Calculated properties

trigonal Sc2HfFe5Co (No. 164); r2SCAN; shear modulus 79 GPa; Young's modulus 198 GPa
monoclinic ZnInAl4As5Te (No. 7); r2SCAN; shear modulus 38 GPa; Young's modulus 96 GPa
trigonal Ni5Pt3 (No. 156); PBEsol; shear modulus 101 GPa; Young's modulus 266 GPa
monoclinic zinc tantalate (No. 5); PBEsol; shear modulus 54 GPa; Young's modulus 139 GPa